Simulation summary

crystal & symmetry & method & density [g/cm³] \\
\hline
trigonal Co2 F12 Li5 & P312 & r2SCAN+U & 3.57 \\